Computed values

Measurements on SiC (P63mc) find a density of 3.18 g/cm³ (α (2H), single crystal, whiskers) and a = 3.082, c = 5.039 Å (α, hexagonal).
Task: estimate the r2SCAN result for 2H-SiC (starting from the wurtzite structure).
Answer: density 3.221 g cm⁻³, ⟨d_NN⟩ 1.883 Å, cell parameter a 3.075 Å, unit-cell parameter c 5.048 Å and shortest interatomic distance involving Si 1.883 Å

Task: estimate the r2SCAN result for W2Zr3C5 (R-3m).
Answer: density 9.791 g cm⁻³, ⟨d_NN⟩ 2.260 Å, cell parameter a 3.241 Å, unit-cell parameter c 39.22 Å and avg. NN distance at the Zr site (6 neighbors) 2.329 Å

Task: estimate the r2SCAN result for Ni2B3 (P63/mmc).
Answer: density 6.002 g cm⁻³, ⟨d_NN⟩ 1.938 Å, cell parameter a 2.923 Å, unit-cell parameter c 11.20 Å and avg. NN distance at the Ni site (7 neighbors) 2.068 Å

Q: What does r2SCAN give for Sc3VCo4 (R-3m) (remark: doubtful)?
A: The density is 5.976 g cm⁻³, the ⟨d_NN⟩ is 2.560 Å, the cell parameter a is 4.357 Å, the unit-cell parameter c is 21.38 Å and the avg. NN distance at the Co site (14 neighbors) is 2.849 Å.